Formula & Symmetry & Case & Functional & Remark & Result \\
\hline
single Co adatom on the Al(111) surface whose outermost layer is one-quarter Mn & - & - & DFT (PBEsol) & the adatom is metastable, as it's lower once it enters or rearranges the surface; the adatom is partly embedded, or the surface buckles under it; functionals disagree on its spin; the added element's arrangement is assumed & energy change on exchange with a surface atom -0.370 eV \\
amorphous Si$_{2}$N$_{2}$O surface with 1.7 NH$_{2}$/nm², 3.4 OH/nm² and 3.4 NH/nm² & - & etch step (*NH)(*O)SiF2 + HF(g) + NH3(g) → (*NH)SiF3 + *OH + NH3(g) (HF breaking the Si-O back bond, with NH3 as the proton's relay; once the site has reacted with 1 HF), Si with initial-state bonds to F at 1.58 and 1.60 Å, to O at 1.62 Å and to N at 1.68 Å, 1.62 Å bond cleaving, in a 1.18 nm² cell & r2SCAN+rVV10 & not checked against measurements; one patch of a glass that a learned potential made; one site of one small amorphous model; the surface is metastable, as it has a lower form & reaction energy (from the separated reactants to the separated products, at the best site found) -0.74 eV \\
reaction Rh(acac)(cod)* → Rh(acac)* + cod* on Rh(211) precovered with 7.9 O per nm² & - & 1.78 nm² cell, acac: acetylacetonate, cod: 1,5-cyclooctadiene & harmonic transition-state theory on r2SCAN+rVV10//rev-vdW-DF2 & the same calculation in rev-vdW-DF2 missed its lab check on clean surfaces' barriers; the surface itself rearranges; DFT didn't follow the whole path; the slab's lower magnetic state isn't used; may be too fast, as any rise to the separated fragments isn't counted & log10 of the forward rate constant in s⁻¹ (200 °C) -1.2; log10 of the forward rate constant in s⁻¹ (300 °C) 1.5; log10 of the forward rate constant in s⁻¹ (400 °C) 3.4 \\
monoclinic (P21/c) ZrO2 with La on 9.38% of the cation sites and V on 9.38% of the cation sites & - & stress-free, one quasi-random Zr26La3V3O64 cell & DFT (LDA) & - & mean static permittivity (at fixed strain) 25.4; lowest principal static permittivity (at fixed strain) 20.8; middle principal static permittivity (at fixed strain) 26.7; highest principal static permittivity (at fixed strain) 28.7 \\
Al(CH$_{3}$)$_{2}$F on Pt(111) & - & - & detailed balance with unit sticking on RPBE//rev-vdW-DF2 & the same calculation in rev-vdW-DF2 missed its lab check on binding energies; a bond is so stretched that an adsorbate may be little more than its pieces & log10 of the desorption rate constant in s⁻¹ (200 °C) 7.7; log10 of the desorption rate constant in s⁻¹ (300 °C) 9.5; log10 of the desorption rate constant in s⁻¹ (400 °C) 10.7 \\
interstitial F in a-InGaZnO$_{4}$ cooled at a rate of 3 K ps⁻¹ & - & mean of the values at the individual sites & DD-PBE0 & a learned potential made the glass; not checked against measurements; a lower hop is often missed; one hop doesn't show how mobile it is & lowest single-hop barrier (charge -1, F moves to another place) 0.99 eV \\
bixbyite indium oxide & No. 206 & indium-site platinum, S$_{6}$-symmetry In site, charge +2, N↑ − N↓ = 1, free carriers not scattering phonons, 1e20 cm⁻³ defects & r2SCAN + T-matrix and Boltzmann transport & this method missed its lab check on dopants that give free carriers; leaves out scattering by the defect's spin or reorientation; sensitive to a small gap between the defect's levels & lattice thermal conductivity at 300 K (with only the defect's mass change) 12.4 W/(m K) \\
amorphous-phase La$_{2}$Si$_{2}$O$_{7}$ & - & reaction La-O + HBr → La-Br + H-O of one molecule with one La-O bond, single representative site, r(La–O) = 2.46 Å, 6 O on the attacked La, 1 Si + 2 La on the leaving O, angles to the bond 120°/132° & PBE0-D3(BJ) on r2SCAN+rVV10 geometries & a learned potential made the glass & theoretical gap of the cell at Γ (before the molecule comes) 6.68 eV \\